{"formula": "BiGe2Te4", "sg": "C2/m", "case": "face: (1 0 0)", "xc": "r²SCAN+rVV10", "area fraction of {100} facets in the Wulff shape [%]": 8}